Formula; System; Method; Remark; Result
amorphous InGaZnO4 of low density (4.75 g/cm³); "In atom (neighbours O at 2.06, 2.18, 2.25 and 2.32 Å; H at 1.72 Å; nearest metal Zn at 3.11 Å; 1.72 Å from the defect) at interstitial H (charge -1; as H on metal; nearest metals In at 1.7 Å, Zn at 3.2 Å, Ga at 3.4 Å, Ga at 3.7 Å and Zn at 3.8 Å)"; LAK ΔSCF on r2SCAN geometries; "not checked against measurements; a learned potential made the glass; usually not the lowest form at this charge; without the cell's charged background, about 0.2 eV higher per unit of positive charge"; In 3d BE shift vs. mean In BE of the defect-free film -0.46 eV
amorphous In-Ga-Zn-O (In:Ga:Zn = 2:2:1); "In atom (neighbours O at 2.08, 2.18, 2.19 and 2.22 Å; H at 1.76 Å; nearest metal In at 3.30 Å; 1.76 Å from the defect) at interstitial H (charge -1; as H on metal; nearest metals In at 1.8 Å, In at 2.0 Å, Ga at 2.8 Å, In at 3.1 Å and Zn at 3.2 Å)"; HSE06 ΔSCF on r2SCAN geometries; "not checked against measurements; a learned potential made the glass; usually not the lowest form at this charge; without the cell's charged background, about 0.2 eV higher per unit of positive charge"; In 3d BE shift vs. mean In BE of the defect-free film 0.01 eV
amorphous In-Ga oxide (In:Ga = 1:1); "In atom (with a share of the trapped electrons; neighbours O at 2.11, 2.19, 2.30 and 2.46 Å; nearest metal In at 2.93 Å; 3.68 Å from the defect) at interstitial H (charge -1; as a hydroxyl; nearest metals Ga at 2.3 Å, In at 2.5 Å, In at 2.7 Å, In at 2.7 Å and In at 2.9 Å)"; HSE06 ΔSCF on r2SCAN geometries; "not checked against measurements; a learned potential made the glass; metals trap two of the electrons, and in HSE06 such forms are almost never as stable as charge +1; without the cell's charged background, about 0.2 eV higher per unit of positive charge"; In 3d BE shift vs. mean In BE of the defect-free film -0.68 eV
amorphous In-Ga-Zn oxide (In:Ga:Zn = 5:1:3); "In atom (with a share of the trapped electrons; neighbours O at 2.10, 2.21, 2.27, 2.30 and 2.36 Å; nearest metal In at 2.75 Å; 2.64 Å from the defect) at interstitial H (charge -1; as a hydroxyl; nearest metals Zn at 2.6 Å, In at 2.6 Å, Zn at 3.0 Å, In at 3.0 Å and In at 3.2 Å)"; LAK ΔSCF on r2SCAN geometries; "not checked against measurements; a learned potential made the glass; it may ionize in a larger cell; metals trap two of the electrons, and in HSE06 such forms are almost never as stable as charge +1; includes a lasting rearrangement of the glass; without the cell's charged background, about 0.2 eV higher per unit of positive charge"; In 3d BE shift vs. mean In BE of the defect-free film -0.51 eV
bixbyite indium oxide; lead incorporated on the indium sublattice, charge +1, on the In site with 6 O at 2.13 to 2.23 Å, atom: In with 6 O at 2.11 to 2.26 Å, 3.4 Å from the defect; r2SCAN ΔSCF; such values missed their lab check, which had only other elements; "indium 3d core-electron binding energy minus its value at the same site in the defect-free lattice 0.41 eV; In 3d core-level binding energy shift relative to the average over In sites in the perfect crystal 0.42 eV; initial-state In 3d binding-energy shift with respect to the corresponding site in the pristine crystal 0.42 eV; final-state term of the In 3d CLS (referenced to the equivalent site in the defect-free bulk) -0.01 eV"
amorphous In-Zn-O with In:Zn = 1:1; nearest metal to an H on metal at interstitial H (charge -1); r2SCAN ΔSCF; "not checked against measurements; a learned potential made the glass; without the cell's charged background, about 0.2 eV higher per unit of positive charge; some sites include a lasting rearrangement of the glass; most sites probably have a lower form"; "mean In 3d core-level binding-energy shift over 6 In sites (relative to the In mean in the defect-free film) -0.09 eV; ΔE_B(In 3d) relative to the In average in the defect-free film (minimum of 6 In sites) -0.43 eV; In 3d core-level shift (CLS) from the mean In 3d BE of the defect-free film, maximum across the 6 sites that are In 0.41 eV"
amorphous In-Ga-Zn-O (In:Ga:Zn = 10:1:1); "In atom (neighbours O at 2.08, 2.14, 2.16, 2.24, 2.26 and 2.29 Å; nearest metal Ga at 2.99 Å; 2.6 Å from the defect) at interstitial H (charge +1; as a hydroxyl; nearest metals In at 2.6 Å, In at 2.7 Å, In at 2.7 Å, Ga at 2.9 Å and In at 3.0 Å)"; LAK ΔSCF on r2SCAN geometries; "not checked against measurements; a learned potential made the glass; without the cell's charged background, about 0.2 eV higher per unit of positive charge"; In 3d BE shift vs. mean In BE of the defect-free film 0.39 eV
amorphous In-Ga-Zn oxide (In:Ga:Zn = 2:1:2); "In atom (with a share of the trapped electrons; neighbours O at 2.15, 2.19, 2.32, 2.44 and 2.61 Å; nearest metal In at 2.83 Å; 2.63 Å from the defect) at interstitial H (charge -1; as a hydroxyl; nearest metals Ga at 2.3 Å, In at 2.4 Å, In at 2.6 Å, Zn at 2.7 Å and In at 2.9 Å)"; LAK ΔSCF on r2SCAN geometries; "not checked against measurements; a learned potential made the glass; metals trap two of the electrons, and in HSE06 such forms are almost never as stable as charge +1; without the cell's charged background, about 0.2 eV higher per unit of positive charge"; In 3d BE shift vs. mean In BE of the defect-free film -0.19 eV
amorphous In-Ga-Zn-O (In:Ga:Zn = 2:1:1); "In atom (neighbours O at 2.10, 2.14, 2.19 and 2.25 Å; H at 1.83 Å; nearest metal Ga at 3.17 Å; 1.83 Å from the defect) at an O vacancy holding one H (charge +1; as H on metal; the missing O was bonded to 2 In and 1 Ga; nearest metals In at 2.1 Å, In at 2.1 Å, Ga at 2.8 Å, Zn at 3.7 Å and Ga at 3.9 Å)"; LAK ΔSCF on r2SCAN geometries; "not checked against measurements; a learned potential made the glass; includes a lasting rearrangement of the glass; without the cell's charged background, about 0.2 eV higher per unit of positive charge"; In 3d BE shift vs. mean In BE of the defect-free film 0.33 eV
amorphous In-Ga-O with In:Ga = 3:1; "In atom (with a share of the trapped electrons; neighbours O at 2.13, 2.21, 2.27 and 2.27 Å; nearest metal In at 2.72 Å; 5.64 Å from the defect) at interstitial H (charge -1; as a hydroxyl; nearest metals In at 2.6 Å, In at 2.6 Å, In at 2.6 Å, In at 2.8 Å and In at 3.1 Å)"; LAK ΔSCF on r2SCAN geometries; "not checked against measurements; a learned potential made the glass; it may ionize in a larger cell; metals trap two of the electrons, and in HSE06 such forms are almost never as stable as charge +1; includes a lasting rearrangement of the glass; without the cell's charged background, about 0.2 eV higher per unit of positive charge"; In 3d BE shift vs. mean In BE of the defect-free film -0.84 eV
amorphous In-Ga-Zn-O (In:Ga:Zn = 3:1:2); "In atom (neighbours O at 2.05, 2.06, 2.19, 2.30 and 2.32 Å; nearest metal Zn at 2.94 Å), defect-free quenched configuration #1"; r2SCAN ΔSCF; "not checked against measurements; a learned potential made the glass"; In 3d BE shift vs. mean In BE of the defect-free film 0.29 eV
amorphous In-Ga-Zn oxide (In:Ga:Zn = 4:1:1); "In atom (neighbours O at 2.08, 2.11, 2.17, 2.21 and 2.25 Å; nearest metal Zn at 3.15 Å; 2.44 Å from the defect) at an O vacancy (charge +2; the missing O was bonded to 3 In and 1 Zn; nearest metals Zn at 2.1 Å, In at 2.4 Å, In at 2.7 Å, In at 2.8 Å and Ga at 3.2 Å)"; HSE06 ΔSCF on r2SCAN geometries; "not checked against measurements; a learned potential made the glass; includes a lasting rearrangement of the glass; without the cell's charged background, about 0.2 eV higher per unit of positive charge"; In 3d BE shift vs. mean In BE of the defect-free film 0.61 eV
amorphous In-Ga-Zn oxide (In:Ga:Zn = 3:1:1); "In atom (with a share of the trapped electrons; neighbours O at 2.04, 2.06, 2.17 and 2.36 Å; nearest metal Ga at 2.66 Å; 1.77 Å from the defect) at an O vacancy (charge 0; the missing O was bonded to 3 In and 1 Ga; nearest metals Ga at 1.6 Å, In at 1.8 Å, In at 2.4 Å, In at 2.7 Å and In at 3.4 Å)"; LAK ΔSCF on r2SCAN geometries; "not checked against measurements; a learned potential made the glass"; In 3d BE shift vs. mean In BE of the defect-free film -0.22 eV